Computed values

When a C atom (in C4H10Al; bonded to 3 H and C; one of 2 alike) of reacted AlEt3 (split into C4H10Al (on Ge) and C2H5 (on Si)) on p(2×2) asymmetric-dimer phase of clean Si$_{0.5}$Ge$_{0.5}$(100) (0.82 nm⁻² coverage) is calculated with HSE06 ΔSCF on r2SCAN+rVV10 geometries (remark: not checked against measurements; one random arrangement of the alloy; other products may be lower), the C 1s core-level shift with respect to C bound to 3 H and one C in gas-phase triethylaluminum is -0.93 eV.